## elemental silicon-I
PET-OMat-S (machine-learned potential) results
energy relative to the lonsdaleite structure: -7.18 meV/atom

## germanium-III
DFT (LDA) results
remark: doubtful: it includes the strain energy of another functional's geometry
energy relative to the lonsdaleite structure: 91.85 meV/atom